{"formula": "rhombohedral LaAlO3", "sg": "R-3c", "case": "interstitial Mn atom, minimum-energy geometry along the jump path", "xc": "r²SCAN", "remark": "rough, as the host's stress is far from linear; a rival form or path lies close; the supercell may bias an open shell's anisotropy; not checked against measurements", "algebraically smallest eigenvalue of Pij, the elastic dipole tensor, in the +2 charge state with EF at the valence-band edge (positive if the crystal expands) [eV]": 15.5, "intermediate principal value of the elastic dipole tensor (positive = expansive) for charge state +2, Fermi level at the VBM [eV]": 17.6, "largest principal elastic dipole component, q = +2, Fermi level referenced to and set at the VBM (positive sign for lattice dilation) [eV]": 35.5}
{"formula": "c-BAs", "case": "interstitial C atom, minimum-energy geometry along the jump path", "xc": "r²SCAN", "remark": "not checked against measurements", "lowest principal value of the force dipole tensor at defect charge q = 0 (positive when it dilates the crystal) [eV]": -2.2, "second-largest principal component of the elastic dipole tensor for charge state 0 (positive if the defect expands the lattice) [eV]": 9.2, "largest principal value of the elastic dipole tensor in charge state 0 (positive for lattice expansion) [eV]": 27.0}
{"formula": "m-HfO2", "case": "pair made of Ca replacing Hf and N replacing O, ground-state structure at each charge state q", "xc": "DD-r²SCAN", "remark": "the supercell may bias an open shell's anisotropy; not checked against measurements", "lowest principal value of the force dipole tensor at defect charge q = 0 (positive when it dilates the crystal) [eV]": 1.2, "second-largest principal component of the elastic dipole tensor for charge state 0 (positive if the defect expands the lattice) [eV]": 11.7, "largest principal value of the elastic dipole tensor in charge state 0 (positive for lattice expansion) [eV]": 20.0}
{"formula": "low quartz (SiO2)", "case": "pair made of B replacing Si and N replacing O, ground-state structure at each charge state q", "xc": "DD-r²SCAN", "remark": "the spin is unsure; the supercell may bias an open shell's anisotropy; not checked against measurements", "lowest principal value of the force dipole tensor at defect charge q = 0 (positive when it dilates the crystal) [eV]": -2.8, "second-largest principal component of the elastic dipole tensor for charge state 0 (positive if the defect expands the lattice) [eV]": -2.6, "largest principal value of the elastic dipole tensor in charge state 0 (positive for lattice expansion) [eV]": 0.7}
{"formula": "sapphire (Al2O3)", "case": "pair made of Ca replacing Al and a vacant O site, ground-state structure at each charge state q", "xc": "HSE06", "remark": "not checked against measurements", "algebraically smallest eigenvalue of Pij, the elastic dipole tensor, in the +1 charge state with EF at the valence-band edge (positive if the crystal expands) [eV]": 10.0, "intermediate principal value of the elastic dipole tensor (positive = expansive) for charge state +1, Fermi level at the VBM [eV]": 15.6, "largest principal elastic dipole component, q = +1, Fermi level referenced to and set at the VBM (positive sign for lattice dilation) [eV]": 20.6}
{"formula": "aluminum nitride (AlN)", "case": "pair made of Sc replacing Al and an interstitial H atom, ground-state structure at each charge state q", "xc": "HSE06", "remark": "not checked against measurements", "algebraically smallest eigenvalue of Pij, the elastic dipole tensor, in the -1 charge state with EF at the valence-band edge (positive if the crystal expands) [eV]": 8.2, "intermediate principal value of the elastic dipole tensor (positive = expansive) for charge state -1, Fermi level at the VBM [eV]": 16.3, "largest principal elastic dipole component, q = -1, Fermi level referenced to and set at the VBM (positive sign for lattice dilation) [eV]": 19.1}
{"formula": "Ge", "case": "pair made of substitutional N and a single vacancy, ground-state structure at each charge state q", "xc": "DD-r²SCAN", "remark": "the spin is unsure", "algebraically smallest eigenvalue of Pij, the elastic dipole tensor, in the -1 charge state with EF at the valence-band edge (positive if the crystal expands) [eV]": -21.6, "intermediate principal value of the elastic dipole tensor (positive = expansive) for charge state -1, Fermi level at the VBM [eV]": -21.6, "largest principal elastic dipole component, q = -1, Fermi level referenced to and set at the VBM (positive sign for lattice dilation) [eV]": -2.1}
{"formula": "zinc-blende GaAs", "sg": "F-43m", "case": "W on Ga's site, in its lowest form at each charge", "xc": "HSE06", "remark": "the spin is unsure", "lowest principal value of the force dipole tensor at defect charge q = 0 (positive when it dilates the crystal) [eV]": 0.9, "second-largest principal component of the elastic dipole tensor for charge state 0 (positive if the defect expands the lattice) [eV]": 0.9, "largest principal value of the elastic dipole tensor in charge state 0 (positive for lattice expansion) [eV]": 2.1}
{"formula": "cubic In2O3", "case": "pair made of Hf replacing In and interstitial O, ground-state structure at each charge state q", "xc": "r²SCAN", "remark": "not checked against measurements", "algebraically smallest eigenvalue of Pij, the elastic dipole tensor, in the +1 charge state with EF at the valence-band edge (positive if the crystal expands) [eV]": 4.6, "intermediate principal value of the elastic dipole tensor (positive = expansive) for charge state +1, Fermi level at the VBM [eV]": 5.8, "largest principal elastic dipole component, q = +1, Fermi level referenced to and set at the VBM (positive sign for lattice dilation) [eV]": 10.0}
{"formula": "m-ZrO2", "case": "pair made of Nb replacing Zr and Y replacing Zr, ground-state structure at each charge state q", "xc": "HSE06", "remark": "the supercell may bias an open shell's anisotropy; not checked against measurements", "algebraically smallest eigenvalue of Pij, the elastic dipole tensor, in the -1 charge state with EF at the valence-band edge (positive if the crystal expands) [eV]": 2.1, "intermediate principal value of the elastic dipole tensor (positive = expansive) for charge state -1, Fermi level at the VBM [eV]": 5.0, "largest principal elastic dipole component, q = -1, Fermi level referenced to and set at the VBM (positive sign for lattice dilation) [eV]": 8.2}
{"formula": "beta-Si3N4", "case": "pair made of C replacing Si and Hf replacing Si, ground-state structure at each charge state q", "xc": "r²SCAN", "remark": "the supercell may bias an open shell's anisotropy; not checked against measurements", "algebraically smallest eigenvalue of Pij, the elastic dipole tensor, in the -1 charge state with EF at the valence-band edge (positive if the crystal expands) [eV]": -1.1, "intermediate principal value of the elastic dipole tensor (positive = expansive) for charge state -1, Fermi level at the VBM [eV]": 1.4, "largest principal elastic dipole component, q = -1, Fermi level referenced to and set at the VBM (positive sign for lattice dilation) [eV]": 28.9}
{"formula": "aluminum arsenide (AlAs)", "case": "pair made of C replacing As and Te replacing As, ground-state structure at each charge state q", "xc": "DD-r²SCAN", "remark": "not checked against measurements", "lowest principal value of the force dipole tensor at defect charge q = 0 (positive when it dilates the crystal) [eV]": -9.3, "second-largest principal component of the elastic dipole tensor for charge state 0 (positive if the defect expands the lattice) [eV]": -9.2, "largest principal value of the elastic dipole tensor in charge state 0 (positive for lattice expansion) [eV]": -7.7}